DFT results

r²SCAN predicts that YRh4Ge2 (yttrium rhodium germanide) (Pnma, #62) has a bulk modulus of 184 GPa.
r²SCAN predicts that Hf7OsO16 (hafnium osmium oxide) (Fm-3m, #225) has a bulk modulus of 277 GPa.
r²SCAN predicts that Ag2HfS3 (silver hafnium sulfide) (Cmce, #64) has a bulk modulus of 77 GPa.
r2SCAN+rVV10 gives ordered BeGeAs0.5P1.5 (C2, #5) a bulk modulus of 89 GPa.
r²SCAN predicts that Ag16ZnGa6B8PoS32 (I-4, #82) has a bulk modulus of 76 GPa.
LDA predicts that Pt2CuSn (I4/mmm) has a bulk modulus of 218 GPa.
r²SCAN predicts that Ti2AlO (titanium aluminum oxide) (P63/mmc, #194) has a bulk modulus of 168 GPa.
r²SCAN predicts that Heusler LiIrGa2 has a bulk modulus of 142 GPa.
r2SCAN+rVV10 predicts that Ag3NbTe2Se2 (Cmm2, #35) has a bulk modulus of 25 GPa.
r2SCAN+rVV10 predicts that Ti2Ge (titanium germanide) (P63/mmc, #194) has a bulk modulus of 141 GPa.
r2SCAN+rVV10 gives CaLa2WO7 (P21/c) a bulk modulus of 108 GPa.
r²SCAN predicts that NiAs-type zirconium monotelluride has a bulk modulus of 99 GPa.
r2SCAN+D4 predicts that thorium nitride iodide (P4/nmm, #129) has a bulk modulus of 35 GPa.
r²SCAN predicts that Ce5Si3 (I4/mcm) has a bulk modulus of 60 GPa.
r2SCAN+rVV10 predicts that Al8Te12S3 (C2/c, #15) has a bulk modulus of 30 GPa.
r2SCAN+rVV10 gives Ni4Cu5 (I4/mmm) a bulk modulus of 193 GPa.
PBEsol gives PbZr2O2 (lead zirconium oxide) (I4/mmm, #139) a bulk modulus of 133 GPa.
r²SCAN gives Ca2Ga2GeO7 melilite a bulk modulus of 99 GPa.
r²SCAN gives Y6ZnGe2S14 (P3, #143) a bulk modulus of 64 GPa.
r²SCAN predicts that Rh2Ge3 (rhodium germanide) (P63/mmc, #194) has a bulk modulus of 154 GPa.
r²SCAN gives the Ag-Cd compound AgCd2 (Fm-3m, #225) a bulk modulus of 59 GPa.
r2SCAN+rVV10 gives K2PdF5 (P4/mmm) a bulk modulus of 29 GPa.
r²SCAN predicts that CrB-type yttrium monosilicide (Cmcm, #63) has a bulk modulus of 93 GPa.
r2SCAN+rVV10 gives Ag2SiTe2Se (Cmc21, #36) a bulk modulus of 49 GPa.
In experiments on InP (F-43m), the bulk modulus is 71.1 GPa (zincblende, ultrasonic). PBEsol gives zinc-blende indium phosphide a bulk modulus of 67 GPa.
r2SCAN+rVV10 predicts that Na2Sn2Se3 (sodium tin selenide) (P21/c, #14) has a bulk modulus of 24 GPa.
r²SCAN gives Co4AlGe3 (cobalt aluminum germanide) (R3, #146) a bulk modulus of 177 GPa.
r²SCAN gives AgZn2InTe4 (silver zinc indium telluride) (I-42m, #121) a bulk modulus of 46 GPa.
Experiment gives MgTi2O5 (karrooite (pseudobrookite type), Cmcm) a bulk modulus of 158 GPa (disordered cations, K' fixed at 4, high-pressure X-ray diffraction). r2SCAN+U gives MgTi2O5 (C2/c) a bulk modulus of 177 GPa.
r2SCAN+rVV10 predicts that Sc2Rh3Au3 (Pmmm) has a bulk modulus of 182 GPa.
r²SCAN predicts that LaNiAs (P63/mmc) has a bulk modulus of 102 GPa.
r²SCAN predicts that the Y-Sc-Mg compound YSc2Mg2 (Cmcm, #63) has a bulk modulus of 48 GPa.